DFT results

optB88-vdW gives Mg4Rh7As6 (space group Im-3m) an electronic density of states near the Fermi level (within about 0.4 eV) of 0.360 states/eV per atom.
DFT-r2SCAN gives V substituting for Ta (12-fold site) in Ta3B2 (space group P4/mbm) (1 in 18) an electronic density of states near the Fermi level (within about 0.4 eV) of 0.272 states/eV per atom.
DFT-r2SCAN gives neutral antisite Al on the N sublattice (site 2 of 2) in AlZr₄N₃ (space group P6₃/mmc) (48 atoms per supercell) an electronic density of states near the Fermi level (within about 0.4 eV) of 0.267 states/eV per atom.
DFT-PBEsol predicts that a neutral Ti-site vacancy (next to 7 Co, 1 Ta and 6 Ti) in Co₅TaTi₆ (space group Immm) (24 atoms per supercell) has an electronic density of states near the Fermi level (within about 0.4 eV) of 1.037 states/eV per atom, a DOS spin polarization near E_F of 2.96 % and a maximum local spin moment of 0.363 μB.
vdW-DF-C09 gives W5MoIr5Cu (space group Pm) an electronic density of states near the Fermi level (within about 0.4 eV) of 0.599 states/eV per atom.
r²SCAN+rVV10 predicts that a neutral H interstitial in V13Cr3 (space group Amm2) (32-atom cell) has an electronic density of states near the Fermi level (within about 0.4 eV) of 1.254 states/eV per atom.
r²SCAN+rVV10 gives Ge₇C (space group Pm) an electronic density of states near the Fermi level (within about 0.4 eV) of 0.095 states/eV per atom.
DFT-PBEsol predicts that a neutral Al-site vacancy in Al₃RhHf₂ (space group R3̄m) (24 atoms per supercell) has an electronic density of states near the Fermi level (within about 0.4 eV) of 0.797 states/eV per atom.